Calculations on Mg on Zn's site next to N on O's site in InGaZnO4 (space group P2/m) (with its cations ordered, on the O site with 2 Ga + 2 Zn neighbours at a mean 2.03 Å, net spin 1 μB at charge 0 and 0 μB at charge -1) with r2SCAN meta-GGA (remark: the pair isn't bound at some charges; such values missed their lab check) yield an E(q = 0, Req of q = -1) − E(q = 0, Req of q = 0) of 0.95 eV, a Huang–Rhys factor S for relaxation in charge state 0 from the geometry of charge state -1 of 29, an accepting-mode phonon energy ħΩ for charge state 0, along the 0/-1 configuration coordinate of 28 meV, an E(q = -1, Req of q = 0) − E(q = -1, Req of q = -1) of 1.07 eV, a Huang–Rhys factor S for relaxation in charge state -1 from the geometry of charge state 0 of 31 and an accepting-mode phonon energy ħΩ for charge state -1, along the 0/-1 configuration coordinate of 30 meV.

Calculations on W at an interstitial site in monoclinic HfO2 (space group P21/c, no. 14) (net spin 0 μB at charge +6 and 1 μB at charge +5) with HSE06 hybrid DFT (remark: an unsure charge correction; such values missed their lab check) yield an E(q = +6, Req of q = +5) − E(q = +6, Req of q = +6) of 0.92 eV, a Huang–Rhys factor S for relaxation in charge state +6 from the geometry of charge state +5 of 23, an accepting-mode phonon energy ħΩ for charge state +6, along the +6/+5 configuration coordinate of 32 meV, an E(q = +5, Req of q = +6) − E(q = +5, Req of q = +5) of 0.96 eV, a Huang–Rhys factor S for relaxation in charge state +5 from the geometry of charge state +6 of 24 and an accepting-mode phonon energy ħΩ for charge state +5, along the +6/+5 configuration coordinate of 33 meV.

Calculations on As on the Ga site complexed with H at an interstitial site in GaAs (net spin 1 μB at charge 0 and 0 μB at charge -1) with r2SCAN meta-GGA (remark: one charge is never the lowest (negative U); such values missed their lab check) yield an E(q = 0, Req of q = -1) − E(q = 0, Req of q = 0) of 0.09 eV, a Huang–Rhys factor S for relaxation in charge state 0 from the geometry of charge state -1 of 4.2, an accepting-mode phonon energy ħΩ for charge state 0, along the 0/-1 configuration coordinate of 20 meV, an E(q = -1, Req of q = 0) − E(q = -1, Req of q = -1) of 0.09 eV, a Huang–Rhys factor S for relaxation in charge state -1 from the geometry of charge state 0 of 4.2 and an accepting-mode phonon energy ħΩ for charge state -1, along the 0/-1 configuration coordinate of 20 meV.

Calculations on P replacing Si complexed with H at an interstitial site in α-quartz SiO2 (net spin 0 μB at charge 0 and 1 μB at charge -1) with HISS (remark: one charge is never the lowest (negative U); such values missed their lab check) yield an E(q = 0, Req of q = -1) − E(q = 0, Req of q = 0) of 2.50 eV.

Calculations on Sc replacing La in A-type La2O3 (net spin 1 μB at charge +1 and 0 μB at charge 0) with r2SCAN meta-GGA (remark: one charge would lose its carrier to a band; from an extrapolated curve; such values missed their lab check) yield an E(q = +1, Req of q = 0) − E(q = +1, Req of q = +1) of 0.52 eV and a Huang–Rhys factor S for relaxation in charge state +1 from the geometry of charge state 0 of 20.

With DD-r²SCAN, we obtain for Sc replacing Hf complexed with an O vacancy in ordered Hf0.5Zr0.5O2 (space group Pc, no. 7) (on the O site with 2 Hf + 1 Zr neighbours at a mean 2.11 Å, net spin 0 μB at charge +1 and 1 μB at charge 0) (remark: such values missed their lab check) an E(q = +1, Req of q = 0) − E(q = +1, Req of q = +1) of 1.16 eV, a Huang–Rhys factor S for relaxation in charge state +1 from the geometry of charge state 0 of 32, an accepting-mode phonon energy ħΩ for charge state +1, along the +1/0 configuration coordinate of 30 meV, an E(q = 0, Req of q = +1) − E(q = 0, Req of q = 0) of 1.12 eV, a Huang–Rhys factor S for relaxation in charge state 0 from the geometry of charge state +1 of 31 and an accepting-mode phonon energy ħΩ for charge state 0, along the +1/0 configuration coordinate of 30 meV.

With HISS, we obtain for P replacing Ge complexed with a Ge vacancy in zinc-blende Si0.5Ge0.5 (an ordered alloy, net spin 0 μB at charge +1 and 1 μB at charge 0, in a metastable form at charge 0) (remark: the same atoms are lower as another defect; such values missed their lab check) an E(q = +1, Req of q = 0) − E(q = +1, Req of q = +1) of 0.16 eV, a Huang–Rhys factor S for relaxation in charge state +1 from the geometry of charge state 0 of 17, an accepting-mode phonon energy ħΩ for charge state +1, along the +1/0 configuration coordinate of 10 meV, an E(q = 0, Req of q = +1) − E(q = 0, Req of q = 0) of 0.24 eV, a Huang–Rhys factor S for relaxation in charge state 0 from the geometry of charge state +1 of 20 and an accepting-mode phonon energy ħΩ for charge state 0, along the +1/0 configuration coordinate of 12 meV.

With HISS, we obtain for interstitial H in BN (space group F-43m) (net spin 0 μB at charge +1 and 1 μB at charge 0) (remark: such values missed their lab check) an E(q = +1, Req of q = 0) − E(q = +1, Req of q = +1) of 0.94 eV, a Huang–Rhys factor S for relaxation in charge state +1 from the geometry of charge state 0 of 9.1, an accepting-mode phonon energy ħΩ for charge state +1, along the +1/0 configuration coordinate of 97 meV, an E(q = 0, Req of q = +1) − E(q = 0, Req of q = 0) of 1.05 eV, a Huang–Rhys factor S for relaxation in charge state 0 from the geometry of charge state +1 of 9.1 and an accepting-mode phonon energy ħΩ for charge state 0, along the +1/0 configuration coordinate of 111 meV.

Calculations on Zn replacing Al complexed with an Al vacancy in AlN (net spin 2 μB at charge -2 and 1 μB at charge -3, in a metastable form at charge -3) with HISS (remark: the pair isn't bound at some charges; such values missed their lab check) yield an E(q = -2, Req of q = -3) − E(q = -2, Req of q = -2) of 0.86 eV, a Huang–Rhys factor S for relaxation in charge state -2 from the geometry of charge state -3 of 12, an accepting-mode phonon energy ħΩ for charge state -2, along the -2/-3 configuration coordinate of 63 meV, an E(q = -3, Req of q = -2) − E(q = -3, Req of q = -3) of 0.90 eV, a Huang–Rhys factor S for relaxation in charge state -3 from the geometry of charge state -2 of 12 and an accepting-mode phonon energy ħΩ for charge state -3, along the -2/-3 configuration coordinate of 68 meV.

With r2SCAN meta-GGA, we obtain for a C self-interstitial in 3C-SiC (space group F-43m, no. 216) (net spin 0 μB at charge +2 and 1 μB at charge +1) (remark: such values missed their lab check) an E(q = +2, Req of q = +1) − E(q = +2, Req of q = +2) of 0.49 eV, a Huang–Rhys factor S for relaxation in charge state +2 from the geometry of charge state +1 of 7.8, an accepting-mode phonon energy ħΩ for charge state +2, along the +2/+1 configuration coordinate of 58 meV, an E(q = +1, Req of q = +2) − E(q = +1, Req of q = +1) of 0.47 eV, a Huang–Rhys factor S for relaxation in charge state +1 from the geometry of charge state +2 of 7.2 and an accepting-mode phonon energy ħΩ for charge state +1, along the +2/+1 configuration coordinate of 60 meV.

Calculations on Zn replacing Ti in anatase (TiO2) (net spin 1 μB at charge +1 and 0 μB at charge 0) with HSE06 hybrid DFT (remark: the same atoms are lower as another defect; from an extrapolated curve; such values missed their lab check) yield an E(q = +1, Req of q = 0) − E(q = +1, Req of q = +1) of 1.28 eV and a Huang–Rhys factor S for relaxation in charge state +1 from the geometry of charge state 0 of 30.

With HSE06 hybrid DFT, we obtain for Cu replacing Zn complexed with H at an interstitial site in ZnO (net spin 1 μB at charge +1 and 0 μB at charge 0) (remark: such values missed their lab check) an E(q = +1, Req of q = 0) − E(q = +1, Req of q = +1) of 0.99 eV, a Huang–Rhys factor S for relaxation in charge state +1 from the geometry of charge state 0 of 25, an accepting-mode phonon energy ħΩ for charge state +1, along the +1/0 configuration coordinate of 36 meV, an E(q = 0, Req of q = +1) − E(q = 0, Req of q = 0) of 0.86 eV, a Huang–Rhys factor S for relaxation in charge state 0 from the geometry of charge state +1 of 29 and an accepting-mode phonon energy ħΩ for charge state 0, along the +1/0 configuration coordinate of 25 meV.

With r2SCAN meta-GGA, we obtain for P replacing N complexed with a Ga vacancy in GaN (net spin 1 μB at charge -2 and 0 μB at charge -3) (remark: the same atoms are lower as another defect; one charge would lose its carrier to a band; such values missed their lab check) an E(q = -2, Req of q = -3) − E(q = -2, Req of q = -2) of 0.41 eV, a Huang–Rhys factor S for relaxation in charge state -2 from the geometry of charge state -3 of 10, an accepting-mode phonon energy ħΩ for charge state -2, along the -2/-3 configuration coordinate of 30 meV, an E(q = -3, Req of q = -2) − E(q = -3, Req of q = -3) of 0.42 eV, a Huang–Rhys factor S for relaxation in charge state -3 from the geometry of charge state -2 of 11 and an accepting-mode phonon energy ħΩ for charge state -3, along the -2/-3 configuration coordinate of 31 meV.

Calculations on C replacing O complexed with an O vacancy in sapphire (Al2O3) (net spin 0 μB at charge +2 and 1 μB at charge +1, in a metastable form at charge +1) with HISS (remark: it has rearranged away from the named sites; a lower electronic state was found; such values missed their lab check) yield an E(q = +2, Req of q = +1) − E(q = +2, Req of q = +2) of 2.18 eV, a Huang–Rhys factor S for relaxation in charge state +2 from the geometry of charge state +1 of 37, an accepting-mode phonon energy ħΩ for charge state +2, along the +2/+1 configuration coordinate of 54 meV, an E(q = +1, Req of q = +2) − E(q = +1, Req of q = +1) of 3.39 eV, a Huang–Rhys factor S for relaxation in charge state +1 from the geometry of charge state +2 of 62 and an accepting-mode phonon energy ħΩ for charge state +1, along the +2/+1 configuration coordinate of 51 meV.

Calculations on Mg replacing Cu in cuprite (Cu2O) (net spin 1 μB at charge 0 and 0 μB at charge -1, in a metastable form at charge -1) with DD-r²SCAN (remark: it has rearranged away from the named sites; such values missed their lab check) yield an E(q = 0, Req of q = -1) − E(q = 0, Req of q = 0) of 0.07 eV, a Huang–Rhys factor S for relaxation in charge state 0 from the geometry of charge state -1 of 4.2, an accepting-mode phonon energy ħΩ for charge state 0, along the 0/-1 configuration coordinate of 10 meV, an E(q = -1, Req of q = 0) − E(q = -1, Req of q = -1) of 0.06 eV, a Huang–Rhys factor S for relaxation in charge state -1 from the geometry of charge state 0 of 3.3 and an accepting-mode phonon energy ħΩ for charge state -1, along the 0/-1 configuration coordinate of 8 meV.

With r2SCAN meta-GGA, we obtain for Ag replacing Ga in CuAu-I ordered In0.5Ga0.5As (net spin 1 μB at charge -1 and 0 μB at charge -2) (remark: one charge would lose its carrier to a band; such values missed their lab check) an E(q = -1, Req of q = -2) − E(q = -1, Req of q = -1) of 0.07 eV, a Huang–Rhys factor S for relaxation in charge state -1 from the geometry of charge state -2 of 5.6, an accepting-mode phonon energy ħΩ for charge state -1, along the -1/-2 configuration coordinate of 11 meV, an E(q = -2, Req of q = -1) − E(q = -2, Req of q = -2) of 0.08 eV, a Huang–Rhys factor S for relaxation in charge state -2 from the geometry of charge state -1 of 5.9 and an accepting-mode phonon energy ħΩ for charge state -2, along the -1/-2 configuration coordinate of 11 meV.